## gallium nitride (GaN), Ga-site Na ($\mathrm{Na_{Ga}}$), charge -1, spin 1/2, about Cs symmetry, nucleus: Ga with 4 N at 1.93 to 1.95 Å, 1.95 Å from the atom with the most spin
r2SCAN on HSE06 geometries results
⁶⁹Ga quadrupole coupling constant: 14.7 MHz
local spin population from Voronoi analysis: -0.006 electrons